ordered Rb2Te0.5Se0.5S2 [Cm, no. 8]
functional: SevenNet-l3i5 (machine-learned potential)
polycrystalline shear modulus in the Voigt-Reuss-Hill approximation: 2.84 GPa
Hill Young's modulus EH: 7.79 GPa
ν (Hill average): 0.371
isotropic aggregate VP: 2.048 km/s
transverse elastic wave velocity in the polycrystal: 0.928 km/s
Debye temperature ΘD from the average sound velocity: 96.14 K

Ti2NbMo5 [C2/m, no. 12]
functional: PBEsol
lowest zone-centre optic mode frequency (negative when imaginary): 159.0 cm^-1
electron-phonon coupling constant λ: 0.563
electron mean free path (EMFP) at room temperature: 5.986 nm

L12 CrNi3 [Pm-3m, no. 221], -1% strain applied along the [001] axis
functional: r²SCAN
density of states within about 0.2 eV of the Fermi energy: 1.063 states/eV per atom
average Fermi velocity: 2.151 10⁵ m/s
spin polarization around the Fermi energy: 79.86 %
maximum local spin moment: 2.659 Bohr magnetons
total energy per atom referenced to zero strain: 0.403 meV atom⁻¹
uniaxial stress (tension positive): -1.387 GPa

Cu2CdGeSe3Te [Cm, no. 8]
functional: vdW-DF3-opt2
atomic volume: 24.6 Å^3/atom

ordered Cs0.25Li0.75Br [Pm-3m, no. 221]
functional: HSE06@PBE
calculated energy band gap: 4.03 eV

Ir2Si [Fm-3m, no. 225]
functional: vdW-DF3-opt1
ΔHf: -0.43 eV/atom

Fe6BSi2 [P-62m]
functional: PBEsol
bulk modulus B0: 222 GPa

LaPdGe [I4_1md, no. 109]
functional: r²SCAN+rVV10
ΔHf: -1.01 eV/atom

YInGaAlN4 [Pm, no. 6]
functional: LDA+SOC
calculated energy band gap: 1.18 eV

Ba3P2O2Se6 [P-3m1, no. 164], +1.5% biaxial strain in (0001), no Poisson relaxation
functional: PBEsol
total energy per atom referenced to zero strain: 2.210 meV atom⁻¹
⟨σ∥⟩ (tension positive): 0.844 GPa

ZrS2 [C2/m, no. 12]
functional: PBEsol
ΔHf: -1.54 eV/atom
measured: ZrS2 (hexagonal, P-3m1): formation enthalpy = -577.4 kJ/mol, or -1.995 eV/atom (298 K)

Sn4Ge2Si3C3 [P1]
functional: optB86b-vdW
remark: doubtful: it includes the strain energy of another functional's geometry
ΔHf: 0.64 eV/atom

YbMn2Sb2 [P-3m1, no. 164]
functional: LDA (VWN)
remark: not the ground state
net spin moment: 1.70 μ_B/atom

ordered HfSb0.75As0.25Bi [I4mm, no. 107]
functional: revTPSS
density of states within about 0.4 eV of the Fermi energy: 0.310 states/eV per atom

NaC2N2Br [C2/m, no. 12]
functional: M08-HX
calculated direct band gap: 8.777 eV

NbOsBi [F-43m, no. 216]
functional: HSE06
lowest zone-centre optic mode frequency (negative when imaginary): 166.7 cm^-1

YScInAl [P4mm, no. 99]
functional: WC
density of states within about 0.2 eV of the Fermi energy: 0.530 states/eV per atom
average Fermi velocity: 3.429 10⁵ m/s

CaIrSn [P4/nmm, no. 129], at 1.5 GPa
functional: PET-OMAD-S (machine-learned potential)
lowest zone-centre optic mode frequency (negative when imaginary): 84.90 cm^-1

HfNi4Pt [F-43m, no. 216]
functional: LAK
density of states within about 0.2 eV of the Fermi energy: 0.852 states/eV per atom

ZrPbO4 [I41md]
functional: r²SCAN
atomic volume: 13.5 Å^3/atom

Ca3ZnAl3Ge2 [P-62m]
functional: PBEsol
density of states within about 0.2 eV of the Fermi energy: 0.347 states/eV per atom
polycrystalline shear modulus in the Voigt-Reuss-Hill approximation: 43.25 GPa
Hill Young's modulus EH: 105.0 GPa
single-crystal elastic constant C11: 108.3 GPa
single-crystal elastic constant C12: 41.08 GPa
single-crystal elastic constant C13: 33.69 GPa

CaRhNiGe2 [I-4m2, no. 119]
functional: r²SCAN
lowest zone-centre optic mode frequency (negative when imaginary): 125.7 cm^-1

BaGe2 [R-3m, no. 166]
functional: r²SCAN
density ρ: 5.295 g/cc
mean distance to the closest neighbouring atom: 2.886 Å
lattice constant a: 4.160 Å
c: 17.74 Å
average of the 8 shortest interatomic distances from the Ba site: 3.434 Å
measured: BaGe2 (orthorhombic BaSi2 type, Pnma): density = 5.14 g/cm³

ZrRhPdAu [Pmmm, no. 47]
functional: HSE06
density of states within about 0.2 eV of the Fermi energy: 0.127 states/eV per atom

CsKPdGe2 [P-6m2, no. 187], (10-10) plane strained biaxially by -1%
functional: r²SCAN
atomic volume: 41.9 Å^3/atom

MgTaZn2 [Fm-3m, no. 225]
functional: MACE-MPA-0 (machine-learned potential)
lowest zone-centre optic mode frequency (negative when imaginary): 137.4 cm^-1

In2Al3N2Sb3 [R3m]
functional: HSE06
atomic volume: 23.0 Å^3/atom

Mg3Hf4Zr2 [P-1, no. 2], at 2 GPa
functional: PBEsol
lowest zone-centre optic mode frequency (negative when imaginary): 79.49 cm^-1

cubic KTaO3, [001]–[110] shear strain: +3.6%
functional: PBEsol
remark: without LO-TO splitting
highest phonon wavenumber at q = 0 (without LO–TO splitting): 544 cm^-1
measured: unstrained KTaO3 (cubic perovskite, Pm-3m): highest zone-centre phonon = 838 cm⁻¹ (232 K, infrared reflectance)

NaIrTe2 [P63/mmc]
functional: PBE0
atomic volume: 26.0 Å^3/atom

PbSi2CGe2 [Imm2, no. 44]
functional: HSE06
density of states within about 0.2 eV of the Fermi energy: 0.230 states/eV per atom

ordered ZnS0.6Te0.2Se0.2 [P1, no. 1]
functional: PBEsol
ΔHf: -0.69 eV/atom